Calculations on an O atom (bonded to 2 Ga and 1 Zn at 1.79 to 2.07 Å) in amorphous InGaZnO4 of low density (5.53 g/cm³) (defect-free, quenched sample 5) with HSE06 on r2SCAN geometries (remark: such values missed their lab check; a learned potential made the glass) yield a NQCC C_Q for ¹⁷O of 5.44 MHz.